Calculated properties

When F-43m ZnTe(100) on P63mc AlN(10-10) is calculated with r2SCAN+rVV10, the work of separation is 0.843 J m⁻², the minimum distance across the interface d_min is 1.98 Å and the interfacial dipole shift is 0.416 eV. We ran r2SCAN+rVV10 on a film of 1T-PtTe₂ (0001) on C40 NbGe₂ (101̄1) and found that its work of separation is 1.02 J m⁻², its minimum distance across the interface d_min is 2.75 Å and its ΔΦ (PtTe₂ relative to NbGe₂) is 0.0112 eV. We ran r2SCAN+rVV10 on a film of fcc Au (110) on cubic SrF₂ (110) (remark: this method failed a lab check: work of separation) and found that its work of separation is 0.630 J m⁻². We ran r2SCAN+rVV10 on a film of cubic Bi₄Si₃O₁₂ (110) on tetragonal HfO₂ (100) and found that its work of separation is 1.32 J m⁻², its minimum distance across the interface d_min is 2.09 Å and its interfacial dipole shift is 0.133 eV.